First-principles data

* stishovite (SiO2): PBEsol formation energy -2.8 eV per atom [measured: formation enthalpy -874.4 kJ/mol, or -3.0207 eV/atom (stishovite, 298 K)]
* ordered Hf0.5Zr0.5O2 in Pc, 4.5 GPa: PBE volume 12 Å³ per atom
* MgLu2C2 in P-3m1: PET-OMAD-S (machine-learned potential) shear modulus (Hill average) 31.80 GPa, Young's modulus (Hill average) 87.54 GPa, elastic constant C11 167.9 GPa, elastic constant C12 99.17 GPa, elastic constant C13 90.03 GPa, elastic constant C33 169.2 GPa
* Ga3AlN3P in P3m1: PBE density of states within about 0.2 eV of the Fermi level 0.060 states/eV per atom
* ordered In0.6Al0.4As0.4Sb0.6 in R3m, (0001) biaxial strain, ε∥ = +2%, ε⊥ = 0: PBE mean distance to the nearest neighbour 2.695 Å, shortest distance from Al to its first shell of neighbours 2.492 Å, longest distance from Al to its first shell of neighbours 2.754 Å
* BAl2P2As in Imm2: PBE+D3(BJ)+SOC computed band gap 0.6 eV
* MnCo2O4 in I41/amd: LDA formation energy -1.5 eV per atom
* TiW2NbSi4 in Pmm2, +2% uniaxial strain along [010], other dimensions held: LDA density of states within about 0.2 eV of the Fermi level 0.481 states/eV per atom